Task: estimate the DFT (r2SCAN) result for ordered NiGe0.875Si0.125 [Pm, No. 6].
Answer: B0 153 GPa

Task: estimate the hybrid DFT (HSE06) result for TaReO6 [P4/n, No. 85].
Answer: theoretical direct band gap 2.17 eV